r²SCAN+rVV10 with HSE06 band edges run on rock-salt neodymium monotelluride (100) on trigonal Mg3Nb6O11(01-12) (remark: this method failed a lab check: a barrier's change between two metals on one substrate; 4f levels left out) finished: electron barrier = 0.40 eV, hole barrier = 0.78 eV
r²SCAN+rVV10 run on cubic lanthanum nitride (100)/zinc-blende aluminum antimonide (110) junction finished: work of separation = 1.02 J/m², shortest distance across = 1.84 Å, interface dipole = -2.17 eV
r²SCAN with HSE06 band edges run on silicon(111) with a trichromium silicide overlayer, with Zn segregated at the interface (remark: this method failed its lab check) finished: electron barrier = 0.35 eV, hole barrier = 0.77 eV
HSE06 run on Y in place of Ti at the interface of C49-TiSi2(010) on Si0.5Ge0.5(001), 1.62×10¹⁴ per cm² (remark: an idealized interface; the same calculation in r2SCAN failed its lab check) finished: segregation energy (from the interior of C49-TiSi2) = -1.44 eV, shift of the electron barrier (doped less clean) = -0.06 eV
HSE06 with spin–orbit coupling run on In0.75Al0.25P/In0.875Al0.125As on InP(001) finished: electron barrier from the first layer into the second = -0.624 eV, hole barrier from the first layer into the second = -0.535 eV, calculated first layer's gap = 1.759 eV, calculated second layer's gap = 0.600 eV
r²SCAN+rVV10 run on wurtzite-stannite Cu2MgSiSe4(010)/emplectite BiCuS2(001) junction finished: work of separation = 0.71 J/m², shortest distance across = 2.24 Å, interface dipole = -0.22 eV
r²SCAN+rVV10 run on CuZn(110)/4H-structured silicon carbide (11−20) finished: spacing = 1.91 Å
r²SCAN+rVV10 run on bcc tungsten(110)/hexagonal titanium monoselenide (10-10) junction finished: work of separation = 2.75 J/m², shortest distance across = 2.55 Å, contact potential = 1.03 eV
r²SCAN+rVV10 run on P42/mnm MoO2(100) on P-3m1 HfS2(0001) (remark: this method failed a lab check: work of separation) finished: work of separation = 0.24 J/m²
r²SCAN+rVV10 run on Pm-3m Pd3Sn(100) on P42/mnm MgF2(100) finished: shortest distance across = 2.41 Å, interface dipole = -0.09 eV
r²SCAN+rVV10 with HSE06 band edges run on orthorhombic trinickel boride (010) on hexagonal beryllium oxide (10-10) (remark: this method failed a lab check: a barrier's change between two metals on one substrate) finished: electron barrier = 4.81 eV, hole barrier = 4.78 eV
r²SCAN+rVV10 with HSE06 band edges run on cubic germanium telluride (100)/cubic germanium(100) heterojunction finished: valence offset (film less substrate) = 0.54 eV, conduction offset (film less substrate) = 0.15 eV
a dielectric-dependent hybrid with spin–orbit coupling run on K0.5Ag0.5NbO3/potassium niobate heterojunction grown on KNbO3(001) (remark: this method failed a lab check: barrier for electrons) finished: electron barrier from the first layer into the second = -0.081 eV
r²SCAN+rVV10 run on cubic titanium carbide (100)/monoclinic HZO(001) [ferroelectric hafnia (100)] junction finished: shortest distance across = 1.94 Å, interface dipole = -0.77 eV
r²SCAN+rVV10 with HSE06 band edges run on tetragonal HgCdTe2(100) [zincblende (110)]/tetragonal cadmium silicon arsenide (110) heterojunction finished: valence offset (film less substrate) = -0.12 eV, conduction offset (film less substrate) = -1.15 eV
r²SCAN with hybrid band edges run on amorphous In0.6La0.4O1.5 on GaN (remark: a learned potential made the glass) finished: hole barrier = 1.02 eV